La2YPt9 (R-3m)
functional: r2SCAN
unscreened plasma frequency: 3.06 eV
Fermi velocity vF (rms): 2.72 ×10⁵ m/s
bulk resistivity × electron mean free path: 16.5 ×10⁻¹⁶ Ω m²
minimum plasma frequency: 2.32 eV
largest intraband plasma frequency: 3.37 eV
best-axis ρλ: 14.1 ×10⁻¹⁶ Ω m²

Tl3Mg2USe6 (C2/m)
functional: r2SCAN+rVV10
size of the spin moment per uranium atom with spin-orbit interaction included: 1.26 μ_B

Ba2Mg12Pt7 (P-6)
functional: r2SCAN
average net Bader charge per Ba atom: 1.21 e
average net Bader charge per Mg atom: 1.52 e
average net Bader charge per Pt atom: -2.95 e

CuS7SnTb3 (P63)
functional: r2SCAN
Tb 5d PDOS per atom integrated over occupied states: 1.8
Cu 3d PDOS per atom integrated over occupied states: 9.7
occupied Cu 3d band centre relative to the VBM: -1.72 eV
Sn 5s PDOS per atom integrated over occupied states: 1.2
occupied Sn 5s band centre relative to the VBM: -8.71 eV
Sn 5p PDOS per atom integrated over occupied states: 1.9

F19Fe10O (P1)
functional: r2SCAN+U
energy above the ground-state hull: 14 meV atom⁻¹
crystal density: 4.28 g/cm3

Cl7SeTi3 (P3)
functional: r2SCAN+U+rVV10
local magnetic moment on Ti: 0.82 μ_B
local magnetic moment on Se: -0.03 μ_B

As4La2Pd3Rh (P-4m2)
functional: r2SCAN
optical dielectric constant (real part, 633 nm): 2.2
imaginary relative permittivity (2nk) at 633 nm: 13

AcGdO8V2 (I-4m2)
functional: r2SCAN
hole effective mass in the ab plane: 1.6 m₀
hole effective mass along [001]: 2.8 m₀

GeLiO4Pm (Pbcn)
functional: HSE06
remark: 4f levels left out
calculated VBM–CBM gap: 6.12 eV

FFeO3Sr2 (P4/nmm)
functional: r2SCAN+U
conduction-band effective mass: 25.00 m₀

Mg2Ni6BC (Fm-3m)
functional: r2SCAN
saturation magnetization: 0.13 T
spin polarization of the density of states at the Fermi level: -45 %

GeTi (Cmcm)
functional: r2SCAN
elastic constant C44: 45.5 GPa
elastic constant C55: 140 GPa
elastic constant C66: 52.8 GPa

body-centered cubic palladium
functional: r2SCAN
average QTAIM atomic volume of Pd: 15.0 Å³

silicon monoselenide (SiSe) (C2)
functional: r2SCAN+rVV10
optical reflectivity R at 450 nm: 23 %
optical reflectivity R at 550 nm: 23 %
optical reflectivity R at 633 nm: 22 %
optical reflectivity R at 650 nm: 22 %

anticotunnite sodium sulphide
functional: r2SCAN
average QTAIM atomic volume of Na: 10.0 Å³
average QTAIM atomic volume of S: 43.4 Å³

NiSSe2Y4 (P2/m)
functional: r2SCAN
electronic DOS at the Fermi energy: 0.45 per eV per atom